Calculated properties

hydroxylated α-cristobalite SiO$_2$(101) (single silanols, 4.9 OH/nm²), reaction O-Zr(C5H5)(NMe2)2* + NH3 → O-Zr(NH2)(NMe2)2* + CpH (co-reactant's ligand exchange; following O-H* + ZrCp(NMe2)3 → O-Zr(C5H5)(NMe2)2* + HNMe2; the grafted Zr is bonded to one O of the surface), computational cell spanning 1.63 nm^2
functional: r²SCAN+rVV10
length of the new Zr-N bond in the product: 2.09 Å